Computed values

r2SCAN run on monoclinic Sr4YSc7O16 in No. 6, at 2 GPa finished: cell volume per atom = 12.6 A^3/atom
PET-OMAD-S (machine-learned potential) run on cubic Sr3PbS4 in No. 221 finished: bulk elastic modulus = 52 GPa
PBEsol run on tetragonal NbRhZn in No. 107 finished: bulk elastic modulus = 189 GPa
r2SCAN run on marcasite-type FeSe2, at 8 GPa finished: bulk elastic modulus = 163 GPa; vs experimental value: FeSe2 (marcasite type (ferroselite), Pnnm): bulk modulus = 121.6 GPa (single crystal, 298 K, second-order Birch-Murnaghan fit to 46 GPa, X-ray diffraction under pressure)
PBEsol run on LaRuIrB2 in I-4m2 finished: density of states within about 0.2 eV of the Fermi energy = 0.270 states/eV per atom, Voigt–Reuss–Hill shear modulus = 79.32 GPa, Hill Young's modulus E_H = 198.8 GPa, elastic constant C11 = 332.5 GPa, elastic constant C12 = 109.2 GPa, elastic constant C13 = 55.60 GPa
PBEsol run on monoclinic Rb2TiBr4I2 in No. 12 (remark: doubtful) finished: electron effective mass = 1.60 m_0
HSE12s run on D019 Ti3In in P63/mmc finished: cell volume per atom = 17.8 A^3/atom
vdW-DF2 run on cubic K2HgSe in No. 225 finished: calculated minimum direct energy gap = 1.634 eV